First-principles data

| formula | space group | case | functional | remark | surface formation energy [J/m2] |
|---|---|---|---|---|---|
| monoclinic TaV<sub>2</sub>N(010) slab | C2/m, monoclinic | 6.5 Å film | TM | doubtful: it includes the strain energy of another functional's geometry | 2.7 |
| hexagonal Y<sub>3</sub>RuAl<sub>3</sub>Sn<sub>2</sub>(10-10) slab | P-62m, hexagonal | 12.4 Å film | PET-MAD-S 1.6 (machine-learned potential) | - | 1.2 |
| Ta3TiVC5 | I4mm | (110) surface, 6.6 Å film | PET-OMAD-S (machine-learned potential) | - | 1.7 |
| monoclinic NbVO<sub>5</sub>(010) slab | P2<sub>1</sub>/m, monoclinic | 9.2 Å film | r²SCAN+D3(BJ) | - | 0.9 |
| orthorhombic YCoGe<sub>2</sub>(100) slab | Cmcm, orthorhombic | 10.2 Å film | r²SCAN+rVV10 | - | 1.7 |
| monoclinic Cd<sub>2</sub>ZnWO<sub>6</sub>(010) slab | P2<sub>1</sub>/c, monoclinic | 5.5 Å film | DFT-PBEsol | - | 0.7 |
| CaPtAl4 | Cmcm | (110) surface, 12.1 Å film | MS0 | doubtful: it includes the strain energy of another functional's geometry | 1.3 |
| Hf6PtP2 | P-62m | (10-10) surface, 19.0 Å film | MS-B86bl | doubtful: it includes the strain energy of another functional's geometry | 1.7 |
| TiCo6Al5 | Cmmm | (010) surface, 12.0 Å film | DFT (r2SCAN) | - | 2.2 |
| tetragonal Ti<sub>2</sub>NbGe<sub>2</sub>(100) slab | P4/mbm, tetragonal | 13.6 Å film | SevenNet-0 (machine-learned potential) | - | 2.1 |
| cubic YPo(10-10) slab | Fm-3m, cubic | 3.8 Å film | hybrid DFT (HSE06) | doubtful: it includes the strain energy of another functional's geometry | 0.6 |
| monoclinic CaP<sub>4</sub>(010) slab | P2<sub>1</sub>/c, monoclinic | 12.9 Å film | DFT-PBEsol | - | 0.8 |